Simulation summary

Crystal	Symmetry	System	Functional	Remark	Result
W2MoSi6	C222	-0.5% biaxial strain in the (001) plane	PET-OMAD-S (machine-learned potential)	-	strain energy per atom 0.827 meV per atom; direction-averaged in-plane stress σ$_{ip}$ (positive for tension) -1.998 GPa
delta-molybdenum mononitride	P6$_3$mc, #186	biaxially strained by +2% in the (0001) plane	MACE-MPA-0 (machine-learned potential)	-	strain energy per atom 12.00 meV per atom; direction-averaged in-plane stress σ$_{ip}$ (positive for tension) 9.244 GPa
CdHgSTe	Pmm2, #25	biaxially strained by +0.5% in the (001) plane	PET-MAD-S 1.6 (machine-learned potential)	-	strain energy per atom 0.194 meV per atom; direction-averaged in-plane stress σ$_{ip}$ (positive for tension) 0.202 GPa
Mo$_3$Ru$_3$Al$_5$	Cm, #8	biaxially strained by -1.2% in the (001) plane	PET-OMat-S (machine-learned potential)	-	strain energy per atom 3.136 meV per atom; direction-averaged in-plane stress σ$_{ip}$ (positive for tension) -2.833 GPa
Y$_2$CdS$_4$ thiospinel	-	biaxially strained by -0.5% in the (001) plane	PET-OMAD-S (machine-learned potential)	-	strain energy per atom 0.293 meV per atom; direction-averaged in-plane stress σ$_{ip}$ (positive for tension) -0.369 GPa
In2PtBi2	C2/c	+2.4% biaxial strain in the (001) plane	PET-OMat-S (machine-learned potential)	-	strain energy per atom 6.207 meV per atom; direction-averaged in-plane stress σ$_{ip}$ (positive for tension) 1.500 GPa
high-temperature LaIr$_2$Si$_2$	-	uniaxial [001] strain of +2%	GGA-PBE	-	strain energy per atom 3.489 meV per atom; axial stress under uniaxial loading (tensile positive) 3.253 GPa
w-indium mononitride	-	biaxially strained by +1% in the (0001) plane	GFN1-xTB (tight binding)	-	strain energy per atom 1.441 meV per atom; direction-averaged in-plane stress σ$_{ip}$ (positive for tension) 1.299 GPa
Co3RhAl4	Im-3m	-2.25% biaxial strain in the (110) plane, other dimensions held	GGA-PBE	doubtful	strain energy per atom 18.65 meV per atom
Na$_2$Sb$_2$TeSe$_3$	Pm, #6	biaxially strained by -2% in the (001) plane	GGA-PBEsol	-	strain energy per atom 5.598 meV per atom; direction-averaged in-plane stress σ$_{ip}$ (positive for tension) -1.619 GPa
Ag$_2$InGaTe$_4$	Ama2, #40	biaxially strained by +2% in the (001) plane	PET-OMAD-S (machine-learned potential)	-	strain energy per atom 2.793 meV per atom; direction-averaged in-plane stress σ$_{ip}$ (positive for tension) 0.667 GPa
Ag$_2$In$_2$Sn	Cm, #8	biaxially strained by -1% in the (100) plane	GGA-PBE	-	strain energy per atom 0.499 meV per atom; direction-averaged in-plane stress σ$_{ip}$ (positive for tension) -0.386 GPa